{"compound": "Cd4FeOSe4", "space_group": "I-4, #82", "system": "(100) surface plane, t_film = 9.1 Å", "method": "PBEsol", "surface energy σ [J m-2]": 0.6}
{"compound": "A15 Nb3Sb", "system": "Zr atom occupying a Nb lattice site (Zr_Nb), 1-in-24 replacement", "method": "r2SCAN", "cell length a [Å]": 5.291, "⟨d_NN⟩ (dopant site, 14-fold coordination) [Å]": 3.094, "per-atom volume change ΔV/V_0 [%]": 0.757}